Simulation summary

| Crystal | Symmetry | Case | Theory | Remark | Result |
|---|---|---|---|---|---|
| alpha-quartz SiO2 | P3221, trigonal | vacancy–Zr defect pair (V_Si–Zr_Si), defect charge of 0 | DFT-r2SCAN | - | Bader effective charge of an individual Si atom at a distance of 3.2 Å from the defect center 3.21 e; mean Bader charge per atom for 2 Si atoms lying 3.4 Å from the defect center 3.21 e; mean Bader charge per atom for 2 O atoms lying 3.6 Å from the defect center -1.62 e; Bader effective charge of an individual O atom at a distance of 3.8 Å from the defect center -1.61 e; Bader effective charge of an individual O atom at a distance of 3.9 Å from the defect center -1.61 e; Bader effective charge of an individual Si atom at a distance of 4.0 Å from the defect center 3.22 e |
| gas-phase ion-pair formation e⁻ + Ni(CO)2(CNMe) → Ni(CO)(CNMe)⁻ + CO⁺ + e⁻ | - | CNMe: methyl isocyanide | B2GP-PLYP-D3(BJ)//ωB97X-D3(BJ) | not checked against measurements; the double hybrid and the other functionals disagree; spin-contaminated | thermochemical onset at 0 K 15.97 eV |
| gaseous BH2Me | - | name: methylborane | PBE0-D3(BJ)//ωB97X-D3(BJ) | - | ionization energy without geometry relaxation 11.67 eV; adiabatic IE 10.69 eV |
| low-density a-InGaZnO4 model with ρ = 4.75 g·cm⁻³ | - | In atom (bonded to 5 O; 3.15 Å from the defect) at an O vacancy holding two H (charge 0; as two H on metals; the missing O was bonded to 2 In, 1 Ga and 1 Zn; nearest metals Zn at 2.0 Å, Ga at 2.4 Å, In at 2.5 Å, In at 2.5 Å and Ga at 3.3 Å) | LAK on r2SCAN geometries | such values missed their lab check, which had only other elements; a learned potential made the glass; the sign means little, as η is near 1 | ¹¹⁵In NMR quadrupolar coupling parameter C_Q -75 MHz |
| the reaction SiH2F2* → SiH2F* + F* on Si-terminated TaSi2(10-12) | - | - | rev-vdW-DF2 | - | length of the breaking F-Si bond in the transition state 2.18 angstrom; rigid-slab imaginary frequency at the first-order saddle point, given as a positive number 178 cm^-1; net charge on the adsorbate at the saddle point (Bader partitioning) -1.17 e; ZPE(TS) − ZPE(reactant state) -0.04 eV |
| amorphous Si3N4 with 4.3 NH2 and 4.3 NH per nm² | - | reaction C6H4N3* + H* → benzotriazole at a full inhibitor layer of benzotriazole (bound by benzotriazole + NH2* → C6H4N3* + NH3; 3.4 per nm²), 1.16 nm² cell | transition-state theory on ωB97M-V//r2SCAN+rVV10 | r2SCAN+rVV10 missed its lab check on layers' densities and losses; its edge-sharing tetrahedra may be unusually reactive; one patch of a glass that a learned potential made; the loss may only thin the layer; the products lie above the transition state; the saddle may be that of another motion; the slab has a lower form | log10(r_net / s⁻¹) per site at 150 °C, competing reactions neglected -30.6; log10(r_net / s⁻¹) per site at 250 °C, competing reactions neglected -21.4; log10(r_net / s⁻¹) per site at 350 °C, competing reactions neglected -15.2; log10(r_net / s⁻¹) per site at 450 °C, competing reactions neglected -10.8 |
| diamond (C) | - | Cd substitutional (Cd_C), charge state +1, 3 unpaired electrons, free-carrier scattering neglected | HSE06 (partly with r2SCAN force constants) + T-matrix and Boltzmann transport | the same calculation in r2SCAN missed its lab check on dopants that give free carriers; leaves out scattering by the defect's spin or reorientation; rough, as it's largely extrapolated to long waves; from a small supercell, whose images affect the defect strongly | κph (T = 300 K, n_def = 1 × 10²¹ cm⁻³) 124 W/m-K |
| aqueous cleavage of the Si-O bond of SiF2-O in the ring SiF2O(SiH2O)3 (a cluster model of SiO2) by HF | - | 3 additional explicit water molecules, 1 M etchant, associative mechanism | ωB97M-V/SMD//B3LYP-D4 | this method missed its lab check | effective activation Gibbs energy at 25 °C (maximum rise above the lowest preceding minimum, reactants included) 42.1 kJ mol⁻¹; log10 of the per-bond transition state theory rate in s⁻¹ at 25 °C in 1 M etchant 5.4; dilute-limit log k at 25 °C (k = second-order Eyring rate constant per bond in M⁻¹ s⁻¹) 5.4 |
| (2×1) structure of the clean Si0.5Ge0.5(001) surface | - | reaction SiH3CH3(g) → SiH2CH3* + H* (dissociative adsorption) at the two atoms of one dimer (bare Si and bare Si), A = 2.46 nm² per surface cell | r2SCAN+rVV10 | one random arrangement of the alloy | ΔZPE‡ (transition state minus adsorbed state) -0.02 eV; zero-point vibrational contribution to the energy of the activated complex, relative to the separated reactants 0.00 eV; ZPE contribution to the adsorption energy of the precursor state before reaction 0.02 eV; zero-point vibrational contribution to the energy of reaction, with the separated reactants as the zero of energy and the product as the final state 0.04 eV |
| pristine molybdenum (110) substrate | - | W atom (in F4W; bonded to 4 F, and to Mo of the surface) of the adsorbed product of the step WF5* → WF4* + F* (earlier: WF6 dissociates at its bond to F), adsorption density 0.89 nm⁻² | RPBE ΔSCF on r2SCAN+rVV10 geometries | its lab check passed, but had no case like this; its calibration, in a metal, may not carry over; the product may have lower forms; less sure for a transition metal in a compound | W 4f7/2 binding energy (referenced to the Fermi level, calibrated to one measured line) 32.85 eV |
| N–Ir pair (neutral atoms, isolated) | - | lowest electronic state found, unrestricted calculation | scalar-relativistic r2SCAN | - | number of spin-up minus spin-down electrons with the atoms 0.5 Å apart 2; number of spin-up minus spin-down electrons with the atoms 0.6 Å apart 2; number of spin-up minus spin-down electrons with the atoms 0.7 Å apart 0.00; number of spin-up minus spin-down electrons with the atoms 0.8 Å apart 0.00; number of spin-up minus spin-down electrons with the atoms 0.9 Å apart 0.00; number of spin-up minus spin-down electrons with the atoms 1 Å apart 0.00 |
| gas-phase dissociative ionization e⁻ + nBuSH → nPr⁺ (rearranged) + CH2SH + 2 e⁻ | - | parent molecule: 1-butanethiol | CCSD(T)//ωB97X-D3(BJ) | not checked against measurements | thermochemical onset at 0 K 10.79 eV |
| atomic O adsorbed on Co(0001), with a full layer of H in fcc hollows | - | coverage 1.19 per nm² | r2SCAN+rVV10 | at best metastable, as a reacted form is lower in r2SCAN+rVV10; a bond of the surface opens | Bader net charge on the adsorbed molecule or its fragments -0.93 e; change in work function on adsorption (ΔΦ) 0.23 eV; modulus of the adsorbate's Hirshfeld-projected spin magnetic moment 0.19 Bohr magnetons |
| fragmentation of an isolated BCl3(NH3) molecule into BCl3⁻ and NH3 upon electron attachment | - | - | B2GP-PLYP-D3(BJ)//ωB97X-D3(BJ) | not checked against measurements | thermochemical onset at 0 K 0.50 eV |
| substitutional S on Al sites at the RhAl(110)/O-terminated α-quartz SiO2(0001) coincidence interface | - | solute occupying the most compressed Al site, one per 1.25 nm², surface cells matched 10:6, rotated by 0°, SiO2 strained 0.9% and -1.1% | DFT-r2SCAN | not checked against measurements; an idealized interface, with no sites tried inside the SiO2; the partner has distorted; a lower structure may exist; the solute relaxes over 1 Å off that site | impurity segregation energy with respect to a substitutional lattice site in bulk RhAl (negative if bound) -0.59 eV |
| amorphous InGaZnO_x (In/Ga/Zn molar ratio 3/1/2) | - | 13 O atoms (those within 4 Å of the defect) at interstitial H (charge -1; as H on metal; nearest metals Ga at 1.7 Å, In at 1.9 Å, Zn at 2.2 Å, Ga at 3.0 Å and In at 3.4 Å) | DFT-r2SCAN | not checked against measurements; a learned potential made the glass; the structure isn't a minimum in HSE06; usually not the lowest form at this charge; without the cell's charged background, about 0.2 eV higher per unit of positive charge | average O 1s XPS binding-energy shift (initial-state approximation, referenced to the same atoms without the defect) -0.12 eV |
| amorphous InGaZnO_x (In/Ga/Zn molar ratio 1/1/4) | - | O atom (bonded to 2 In and 2 Zn; 3.98 Å from the defect) at interstitial H (charge -1; as H on metal; nearest metals Ga at 1.6 Å, Zn at 2.6 Å, Zn at 2.9 Å, Zn at 3.0 Å and Zn at 3.0 Å) | DFT-r2SCAN | such values missed their lab check; a learned potential made the glass; usually not the lowest form at this charge | ¹⁷O C_Q -3.70 MHz; quadrupolar asymmetry 0.54 |
| anatase TiO2 supercell of 8 formula units with 2 Sc and 1 W substituting for Ti | - | stress-free Cm phase, most stable arrangement tested, ideal anatase frame with a ≤ b | PBEsol on r2SCAN+rVV10 geometries | not checked against measurements | mean Z*aa(Ti) 6.46 e; average Ti Born charge Z* parallel to b 6.12 e; mean Ti Born charge Z* parallel to the c axis 5.22 e; mean Z*aa(Sc) 4.61 e; average Sc Born charge Z* parallel to b 4.84 e; mean Sc Born charge Z* parallel to the c axis 4.34 e |
| O-deficient site (V_O) with added N close to the a-HfO2/a-InGa3Zn2O8 interface | - | 0.7 Å into the a-InGa3Zn2O8 from interface 1 | TASK | one site in one model; shallow levels aren't counted; includes a wider rearrangement of the stack | preferred charge state for a Fermi level at the valence band top of amorphous InGa3Zn2O8 4 e; charge state of lowest formation energy at the conduction band minimum of amorphous InGa3Zn2O8 -1 e |
| surface reaction C2H5* → CH3CH* + H* on the Si-terminated MnP-type RhSi(011) surface (axes b < a < c) | - | - | optB88-vdW//rev-vdW-DF2 | the same calculation in rev-vdW-DF2 missed its lab check | intrinsic activation energy of the surface step, from the adsorbed reactant 1.26 eV |
| Mn ad-cluster of 3 atoms on W(110) | - | most stable configuration found, no reaction with the surface | DFT-PBEsol | the same calculation in r2SCAN+rVV10 missed its lab check; its magnetic state differs between methods | per-atom dissociation energy of the supported cluster into isolated adatoms 0.25 eV; adatom detachment energy (one atom, final state an isolated adatom) 0.42 eV; binding energy per atom relative to free atoms (positive = bound) 4.16 eV |
| gas-phase WF6···AlH3 adduct formed prior to ligand exchange to WHF5 and AlH2F | - | calculated as a singlet | ωB97X-D3(BJ) | - | aluminum–fluorine distance for the bond that the reaction forms 2.14 angstrom; MBO of the Al–F bond that forms in the reaction 0.20 |
| Ru–Te pair (neutral atoms, isolated) | - | in the lowest electronic state located | scalar-relativistic r2SCAN | - | ΔE from the lowest to the next-lowest electronic configuration found at R = 0.35 Å 0.01 eV; ΔE from the lowest to the next-lowest electronic configuration found at R = 0.45 Å 0.21 eV; ΔE from the lowest to the next-lowest electronic configuration found at R = 0.6 Å 0.04 eV; ΔE from the lowest to the next-lowest electronic configuration found at R = 0.7 Å 0.42 eV; ΔE from the lowest to the next-lowest electronic configuration found at R = 0.9 Å 0.50 eV; ΔE from the lowest to the next-lowest electronic configuration found at R = 1 Å 0.36 eV |
| bare Cu(100) | - | ordered monolayer of the thiol C10H5F17S (R-SH → RS* + ½ H2, R = 1H,1H,2H,2H-perfluorodecyl), 3.16 molecules per nm², 1 per cell | BEEF-vdW on rev-vdW-DF2 geometries | not checked against measurements; without the metal adatoms that real thiolates bind | energy of reaction per attached molecule starting from the unfunctionalised substrate and the gas (negative if downhill) -1.86 eV |